DFT results

Q: What does PBEsol+DMFT give for NbSeBr3 (P2/c)?
A: The largest long-lived d-shell local moment in the paramagnetic state is 0.000 Bohr magnetons and the largest instantaneous d-shell moment m_inst is 1.581 Bohr magnetons.